DFT results

Compound, Case, Theory, Remark, Result
O vacancy near the interface of HfO2/SiO2 on Si(001), "0.4 Å into a-SiO2 from interface 3, where SiO2 meets HfO2 (second interface), neighbours: 2 Hf, 1 Si", HISS, one site in one model; not converged with the cell's size; the same calculation in HSE06 missed its lab check, effective U for charge state +1 -2.41 eV
interstitial H near the interface of SiO2 on GaN(1-100), "4.6 Å into the amorphous SiO2 from interface 1, bonded to 1 O at charge +1, bonded to 1 Si at charge -1", r2SCAN meta-GGA, one site in one model; its depth differs with its charge; the same calculation in HSE06 missed its lab check, effective U for charge state 0 -1.78 eV